Computed values

We ran PBEsol on La4O4TeS (space group Cmmm) and found that its average volume per atom is 20.4 Å3/atom. We ran optB86b-vdW on MgHgTeSe (space group Cm) (remark: doubtful: it includes the strain energy of another functional's geometry) and found that its enthalpy of formation is -0.59 eV atom⁻¹. When SnScTe (space group P4/nmm) (-1% biaxial strain in the (001) plane) is calculated with SevenNet-0 (machine-learned potential), the ΔE vs. the undeformed cell is 1.803 meV/atom and the mean biaxial stress (tension positive) is -1.173 GPa. When Zn2AgAu2La (space group P-3m1) is calculated with MACE-MPA-0 (machine-learned potential) (remark: without LO-TO splitting), the maximum zone-center phonon frequency (no LO-TO splitting) is 147 1/cm. We ran PBEsol on Zn3Mg3S4Se2 (space group P3m1) and found that its single-crystal elastic constant C13 is 41.91 GPa, its single-crystal elastic constant C33 is 104.8 GPa, its single-crystal elastic constant C44 is 18.20 GPa, its Poisson's ratio from the Hill-averaged bulk and shear moduli is 0.342, its longitudinal sound speed in the polycrystalline material is 5.126 km/s and its transverse elastic wave velocity in the polycrystal is 2.514 km/s. We ran PBEsol on Ag3Ni (space group P4/mmm) and found that its single-crystal elastic constant C13 is 128.4 GPa, its single-crystal elastic constant C33 is 154.5 GPa, its single-crystal elastic constant C44 is 67.33 GPa, its orientationally averaged unscreened plasma frequency is 5.834 eV, its basal-plane Drude plasma energy ħω_p is 5.836 eV and its Drude plasma energy ħω_p along the c axis is 5.830 eV. We ran HSE06 on InAl3P2As2 (space group Cm) and found that its calculated band gap is 2.14 eV. We ran HSE06 on PdCs2F3Cl (space group Amm2) and found that its wavenumber of the lowest-lying optical phonon at the Brillouin zone centre (negative if imaginary) is 43.44 1/cm.